[r2SCAN molecular dynamics] silicon nitride, primary N recoil, β-Si3N4 lattice, site on a triad axis, 3-fold coordinated by Si, cell size 182 atoms, temperature 0 K, recoil misaligned from [10-10] by ca. 3° and aimed 6° off a bonded neighbour, Si atom at a lateral offset of 0.2 Å and a forward distance of 1.7 Å (remark: not checked against measurements): Ed (any lasting lattice damage) = 44.8 eV, displacement threshold energy Ed for creating a Frenkel pair of any atom = 44.8 eV